Simulation summary

When low-density a-InGaZnO$_{4}$ (5.53 g/cm³) with interstitial H (per-site values, averaged) is calculated with DD-PBE0 (remark: a learned potential made the glass; leaves out levels buried in the valence band, so may be too shallow), the Kohn-Sham eigenvalue of the occupied H state minus E$_{CBM}$ (q = -1) is -3.13 eV. We ran PBEsol ΔSCF on r2SCAN+rVV10 geometries on a surface O atom (bonded to H and Si, and to Al of the adsorbate; 0.1 Å above the adsorbate-free surface's top heavy atom) beside intact adsorbed AlMe3 on SiO$_{2}$(101) (α-cristobalite, single SiOH: 4.9 nm⁻²) (adsorbed at an areal density of 0.61/nm²) (remark: its lab check passed, but had no case like this) and found that its O 1s XPS peak position on a binding-energy scale zeroed at the adsorbate-free surface's vacuum level and calibrated with one measured line is 539.39 eV and its ΔE$_{B}$(O 1s) relative to the substrate line is 1.45 eV.